Within DD-PBE0 on HSE06 geometries, the S_O-S_O complex in monoclinic HfO2 [P21/c] (charge -1, spin 1/2, on the O site with 3 Hf at a mean 2.08 Å and the O site with 3 Hf at a mean 2.08 Å, about C1 symmetry, nucleus: S with 4 Hf at 2.40 to 3.09 Å and 1 O at 2.72 Å, part of the defect, 2.41 Å from the atom with the most spin) (remark: the isotropic part lacks core polarization) is found to have an A_iso(³³S) of 2.27 MHz and a ³³S axial hyperfine coupling constant b (where A∥ = a + 2b) of -0.27 MHz. Within PBEsol on HSE06 geometries, a S_O center in monoclinic ZrO2 [P21/c] (charge -1, spin 1/2, on the O site with 3 Zr at a mean 2.09 Å, about C1 symmetry, nucleus: S with 4 Zr at 2.39 to 3.07 Å and 2 O at 2.69 to 2.72 Å, part of the defect, 2.42 Å from the atom with the most spin) (remark: the isotropic part lacks core polarization) is found to have an A_iso(³³S) of -2.63 MHz and a ³³S axial hyperfine coupling constant b (where A∥ = a + 2b) of -0.18 MHz. Within HSE06, a S_O center in ordered Hf0.5Zr0.5O2 [Pc] (polar orthorhombic phase, Hf and Zr in alternate (001) planes, charge -1, spin 1/2, on the O site with 1 Hf and 2 Zr at a mean 2.11 Å, about C1 symmetry, nucleus: S with 2 Zr at 2.37 to 2.41 Å, 2 Hf at 2.47 to 3.00 Å and 2 O at 2.62 to 2.72 Å, part of the defect, 2.37 Å from the atom with the most spin) (remark: the isotropic part lacks core polarization) is found to have an A_iso(³³S) of -3.95 MHz and a ³³S axial hyperfine coupling constant b (where A∥ = a + 2b) of -0.22 MHz. The V_N-S_N complex in wurtzite GaN [P63mc] (charge +1, spin 1/2, about C1 symmetry, nucleus: S with 4 Ga at 2.26 to 2.34 Å, part of the defect, 3.61 Å from the atom with the most spin) was studied in PBEsol on HSE06 geometries (remark: the isotropic part lacks core polarization), where its A_iso(³³S) equals 0.34 MHz and its ³³S axial hyperfine coupling constant b (where A∥ = a + 2b) equals -0.18 MHz. Within HSE06, the S_O-Al_Si complex in alpha-quartz SiO2 (charge 0, spin 1/2, about C1 symmetry, nucleus: S with 1 Si at 2.12 Å and 1 Al at 2.33 Å, part of the defect and with the most spin) (remark: the isotropic part lacks core polarization) is found to have an A_iso(³³S) of 20.7 MHz and a ³³S axial hyperfine coupling constant b (where A∥ = a + 2b) of 82.5 MHz.